DFT results

r2SCAN shifted to the HSE06 gap gives Ce2LiN3 in No. 71 a refractive index at 589 nm (along a) of 3.26, a refractive index at 589 nm (along b) of 3.22 and a refractive index at 589 nm (along c) of 3.13. r2SCAN+rVV10 shifted to the HSE06 gap predicts that SnSr3At2 in No. 71 has a refractive index at 589 nm (along a) of 3.08, a refractive index at 589 nm (along b) of 3.05 and a refractive index at 589 nm (along c) of 3.23. r2SCAN+rVV10 shifted to the HSE06 gap gives NpYLiS4 in No. 74 a refractive index at 589 nm (along a) of 2.28, a refractive index at 589 nm (along b) of 2.41 and a refractive index at 589 nm (along c) of 2.36. r2SCAN+rVV10 shifted to the HSE06 gap predicts that C14H10Br2Cu2N4 in No. 15 has a refractive index at 589 nm (at 10° from c) of 1.54, a refractive index at 589 nm (nearly perpendicular to the bc plane) of 1.75 and a refractive index at 589 nm (along b) of 2.28. r2SCAN shifted to the HSE06 gap gives AgYF4 in No. 109 a refractive index at 589 nm (across c) of 1.51 and a refractive index at 589 nm (along c) of 1.54. r2SCAN+U shifted to the HSE06 gap gives NaV2O5 in Pmmn a refractive index at 589 nm (along a) of 2.24, a refractive index at 589 nm (along b) of 0.00 and a refractive index at 589 nm (along c) of 2.26. r2SCAN+rVV10 shifted to the HSE06 gap gives RbAg2SbSe4 in I-42m a refractive index at 589 nm (across c) of 4.10 and a refractive index at 589 nm (along c) of 3.24. r2SCAN+rVV10 shifted to the HSE06 gap gives Hg2KO2I in No. 180 a refractive index at 589 nm (across c) of 2.27 and a refractive index at 589 nm (along c) of 2.02. r2SCAN shifted to the HSE06 gap gives KScC2O6 in No. 148 a refractive index at 589 nm (across c) of 1.72 and a refractive index at 589 nm (along c) of 1.53. r2SCAN shifted to the HSE06 gap gives Na3ThP3O11 in No. 2 a refractive index at 589 nm (at 21° from b) of 1.64, a refractive index at 589 nm (at 40° from c) of 1.64 and a refractive index at 589 nm (at 5° from a) of 1.65. r2SCAN+rVV10 shifted to the HSE06 gap gives NpBi3Tl3Se8 in No. 166 a refractive index at 589 nm (across c) of 4.44 and a refractive index at 589 nm (along c) of 4.41. r2SCAN+rVV10 shifted to the HSE06 gap gives ordered Mg0.5Cd0.5Po in No. 160 a refractive index at 589 nm (across c) of 3.08 and a refractive index at 589 nm (along c) of 3.07. r2SCAN+rVV10 shifted to the HSE06 gap predicts that Pb2CaS3 in No. 71 has a refractive index at 589 nm (along a) of 3.31, a refractive index at 589 nm (along b) of 4.06 and a refractive index at 589 nm (along c) of 3.38. r2SCAN+U shifted to the HSE06 gap predicts that Fe2CaBa3O9 in No. 194 has a refractive index at 589 nm (across c) of 2.47 and a refractive index at 589 nm (along c) of 2.61. r2SCAN shifted to the HSE06 gap gives CuLuBaS3 in No. 63 a refractive index at 589 nm (along a) of 2.59, a refractive index at 589 nm (along b) of 2.51 and a refractive index at 589 nm (along c) of 2.58. r2SCAN shifted to the HSE06 gap gives RbPuO6Se in No. 1 a refractive index at 589 nm (at 36° from b) of 1.77, a refractive index at 589 nm (at 23° from c) of 1.94 and a refractive index at 589 nm (at 43° from a) of 2.10. r2SCAN shifted to the HSE06 gap predicts that K3OsO6H2 in No. 11 has a refractive index at 589 nm (at 9° from a) of 1.86, a refractive index at 589 nm (nearly perpendicular to the ab plane) of 2.09 and a refractive index at 589 nm (along b) of 2.12. r2SCAN shifted to the HSE06 gap predicts that PaLiN2 in No. 141 has a refractive index at 589 nm (across c) of 2.73 and a refractive index at 589 nm (along c) of 2.80. r2SCAN+rVV10 shifted to the HSE06 gap predicts that SiOCl2 in No. 2 has a refractive index at 589 nm (at 45° from c) of 1.58, a refractive index at 589 nm (at 34° from b) of 1.58 and a refractive index at 589 nm (nearly perpendicular to the bc plane) of 1.68. r2SCAN shifted to the HSE06 gap predicts that SnSc3K3S8 in No. 166 has a refractive index at 589 nm (across c) of 2.52 and a refractive index at 589 nm (along c) of 2.28. r2SCAN+rVV10 shifted to the HSE06 gap gives PaO2Br in Cmcm a refractive index at 589 nm (along a) of 2.06, a refractive index at 589 nm (along b) of 2.12 and a refractive index at 589 nm (along c) of 2.21. r2SCAN+U shifted to the HSE06 gap gives Fe3NbV2P6O24 in No. 146 a refractive index at 589 nm (across c) of 1.87 and a refractive index at 589 nm (along c) of 1.49. r2SCAN+rVV10 shifted to the HSE06 gap predicts that NiPS4 in No. 2 has a refractive index at 589 nm (at 34° from c) of 2.32, a refractive index at 589 nm (nearly perpendicular to the bc plane) of 2.06 and a refractive index at 589 nm (at 46° from b) of 2.28. r2SCAN shifted to the HSE06 gap predicts that BiSbO4 in No. 63 has a refractive index at 589 nm (along a) of 2.20, a refractive index at 589 nm (along b) of 2.13 and a refractive index at 589 nm (along c) of 2.21.